Computed values

crystal	space group	case	theory	remark	result
SnGe<sub>3</sub>Se<sub>3</sub>Te	Amm2, #38	biaxial ε<sub>∥</sub> = +2%, (100) plane	DFT-LDA	-	strain energy per atom 5.827 meV atom⁻¹; mean in-plane stress σ<sub>∥</sub> (positive = tensile) 1.939 GPa
delafossite LaCuO2	R-3m	+1.6% biaxial strain in the (10-10) plane, other dimensions held	PBEsol+D3(BJ)-ATM	-	strain energy per atom 7.316 meV atom⁻¹; mean in-plane stress σ<sub>∥</sub> (positive = tensile) 4.091 GPa
C<sub>2</sub>H<sub>12</sub>F<sub>6</sub>N<sub>6</sub>Ti	C2/m, #12	biaxial ε<sub>∥</sub> = +2.4%, (001) plane	rVV10	-	strain energy per atom 2.498 meV atom⁻¹; mean in-plane stress σ<sub>∥</sub> (positive = tensile) 1.659 GPa
Zr<sub>2</sub>Mo<sub>2</sub>CN<sub>3</sub>	Imm2, #44	+1% [010] uniaxial strain	SevenNet-l3i5 (machine-learned potential)	-	strain energy per atom 1.227 meV atom⁻¹; axial stress under uniaxial loading (tensile positive) 3.307 GPa
Sr<sub>3</sub>Ga<sub>2</sub>Cu<sub>2</sub>O<sub>5</sub>Se<sub>2</sub>	I4/mmm, #139	+1% [100] uniaxial strain	SevenNet-l3i5 (machine-learned potential)	-	strain energy per atom 0.366 meV atom⁻¹; axial stress under uniaxial loading (tensile positive) 0.765 GPa
NbCo<sub>4</sub>Pt	F-43m, #216	biaxial ε<sub>∥</sub> = +1.5%, (001) plane	DFT (PBEsol)	-	strain energy per atom 5.860 meV atom⁻¹; mean in-plane stress σ<sub>∥</sub> (positive = tensile) 5.210 GPa
HgZn<sub>4</sub>S<sub>3</sub>Se<sub>2</sub>	Imm2, #44	biaxially strained by +2.4% in the (100) plane, cell otherwise fixed	Stillinger-Weber (force field)	-	strain energy per atom 13.02 meV atom⁻¹; mean in-plane stress σ<sub>∥</sub> (positive = tensile) 3.799 GPa
Ta<sub>2</sub>Ru<sub>5</sub>Co	P4/mmm, #123	biaxial ε<sub>∥</sub> = +3%, (100) plane	PET-OMat-S (machine-learned potential)	-	strain energy per atom 22.29 meV atom⁻¹; mean in-plane stress σ<sub>∥</sub> (positive = tensile) 7.883 GPa
C<sub>20</sub>H<sub>16</sub>Br<sub>2</sub>	P-1, #2	biaxial ε<sub>∥</sub> = +0.8%, (001) plane	rVV10	-	strain energy per atom 0.095 meV atom⁻¹; mean in-plane stress σ<sub>∥</sub> (positive = tensile) 0.194 GPa
Y<sub>3</sub>Cu<sub>2</sub>Pd<sub>2</sub>Ga<sub>4</sub>	Cm, #8	biaxially strained by +4.5% in the (001) plane, cell otherwise fixed	SevenNet-0 (machine-learned potential)	-	strain energy per atom 41.04 meV atom⁻¹; mean in-plane stress σ<sub>∥</sub> (positive = tensile) 6.987 GPa
Ta2W3	R-3m	-4.5% uniaxial strain along [0001], other dimensions held	MACE-MPA-0 (machine-learned potential)	-	strain energy per atom 54.76 meV atom⁻¹; axial stress under uniaxial loading (tensile positive) -24.90 GPa
Al1 Bi1 Hf1 Pt2 Zr1	I-4, No. 82	-1% uniaxial strain parallel to [001]	PET-OMAD-S+D3(BJ) (machine-learned potential)	-	strain energy per atom 1.027 meV atom⁻¹; axial stress under uniaxial loading (tensile positive) -1.637 GPa
Cr4Fe2AlGa	Pmmn	-3% biaxial strain in the (010) plane, other dimensions held	r2SCAN meta-GGA	doubtful	strain energy per atom 40.99 meV atom⁻¹
C<sub>2</sub>H<sub>7</sub>N<sub>3</sub>O<sub>2</sub>	P-1, #2	biaxially strained by +2.4% in the (010) plane, cell otherwise fixed	r2SCAN+D3(BJ)	-	strain energy per atom 1.215 meV atom⁻¹; mean in-plane stress σ<sub>∥</sub> (positive = tensile) 0.942 GPa
rock-salt yttrium(III) nitride	Fm-3m, #225	biaxial ε<sub>∥</sub> = -1%, (111) plane	WC	-	strain energy per atom 3.587 meV atom⁻¹; mean in-plane stress σ<sub>∥</sub> (positive = tensile) -3.973 GPa
Mg<sub>2</sub>Ni<sub>10</sub>As<sub>3</sub>P	C2, #5	biaxially strained by +3% in the (010) plane, cell otherwise fixed	CHGNet 0.3.0 (machine-learned potential)	-	strain energy per atom 17.74 meV atom⁻¹; mean in-plane stress σ<sub>∥</sub> (positive = tensile) 6.586 GPa
Pb<sub>3</sub>CdSSe<sub>3</sub>	P4mm, #99	biaxially strained by +1% in the (001) plane, cell otherwise fixed	PET-OMat-S (machine-learned potential)	-	strain energy per atom 2.144 meV atom⁻¹; mean in-plane stress σ<sub>∥</sub> (positive = tensile) 1.197 GPa
Ag2WBr6	R-3	+0.75% equibiaxial strain in (0001)	r2SCAN+rVV10	-	strain energy per atom 0.386 meV atom⁻¹; mean in-plane stress σ<sub>∥</sub> (positive = tensile) 0.374 GPa
Ag3AuCd2O8	P-1	-3.6% biaxial strain in the (010) plane, other dimensions held	DFT (PBEsol)	-	strain energy per atom 31.79 meV atom⁻¹; mean in-plane stress σ<sub>∥</sub> (positive = tensile) -12.27 GPa
La3In4Ge2	C2/m	-3% biaxial strain in the (001) plane	PET-OMAD-S (machine-learned potential)	-	strain energy per atom 23.49 meV atom⁻¹; mean in-plane stress σ<sub>∥</sub> (positive = tensile) -4.917 GPa
HfPdAg	I4mm, #107	-0.5% [110] uniaxial strain	CHGNet 0.3.0 (machine-learned potential)	-	strain energy per atom 0.132 meV atom⁻¹; axial stress under uniaxial loading (tensile positive) -0.454 GPa
Ge4SPoTe2	Fmm2	+2.4% biaxial strain in the (001) plane	PET-MAD-S 1.6 (machine-learned potential)	-	strain energy per atom 7.153 meV atom⁻¹; mean in-plane stress σ<sub>∥</sub> (positive = tensile) 1.651 GPa
SnSi<sub>2</sub>O<sub>6</sub>	C222, #21	biaxial ε<sub>∥</sub> = +2.4%, (001) plane	rigid-ion Morse (force field)	-	strain energy per atom 5.591 meV atom⁻¹; mean in-plane stress σ<sub>∥</sub> (positive = tensile) 2.196 GPa
In<sub>3</sub>Al<sub>4</sub>AsBi<sub>6</sub>	R3m, #160	+1.6% [0001] uniaxial strain	GAM	-	strain energy per atom 1.485 meV atom⁻¹; axial stress under uniaxial loading (tensile positive) 0.805 GPa